Computed values

formula & symmetry & functional & calculated band gap [eV] \\
\hline
K2MgBr2Cl2 & I4/mmm & HSE06 & 5.73 \\